{"compound": "C22H32MnN12O10", "space_group": "P-1", "method": "r2SCAN+rVV10", "mean net atomic charge of Mn from Bader analysis [e]": 1.61, "mean net atomic charge of C from Bader analysis [e]": 0.59, "mean net atomic charge of O from Bader analysis [e]": -1.27, "mean net atomic charge of N from Bader analysis [e]": -0.92, "mean net atomic charge of H from Bader analysis [e]": 0.29}
{"compound": "C11H12N2OS", "space_group": "P-1", "method": "r2SCAN with spin–orbit coupling", "spin splitting ΔEVB [meV]": 0.00, "valence-band spin-splitting constant [eV Å]": 0.00, "conduction-band spin splitting [meV]": 0.00, "conduction-band spin-splitting coefficient α [eV Å]": 0.00}
{"compound": "Ti3TeS5", "space_group": "P3m1", "method": "r2SCAN+rVV10", "shear modulus [GPa]": 26.4, "elastic modulus (E) [GPa]": 64.9, "Poisson's ratio (μ)": 0.23, "mass per unit volume [g/cm^3]": 3.87, "inverse volume compressibility [GPa]": 33.0, "universal anisotropy index A^U": 3.2}
{"compound": "HfPd2Pt", "space_group": "I4/mmm", "method": "DFT (r2SCAN)", "ρλ figure of merit along the worst transport axis [×10⁻¹⁶ Ω m²]": 19.0}